First-principles data

Pb7S5Te2 [C2/m, #12], +1.5% uniaxial strain along [010] by PET-OMat-S (machine-learned potential) → average volume per atom 29.5 Å^3/atom